Computed values

DFT-r2SCAN run on Fe₃As (Fm-3m, No. 225) finished: density = 8.33 g/cm³, energy above competing phases = 126 meV/atom, cohesive energy = 4.15 eV/atom, states at Fermi level = 0.66 per eV per atom
r2SCAN+rVV10 run on delafossite silver gallium oxide (R-3m, No. 166) finished: density = 7.35 g/cm³, energy above competing phases = -67 meV/atom, cohesive energy = 4.44 eV/atom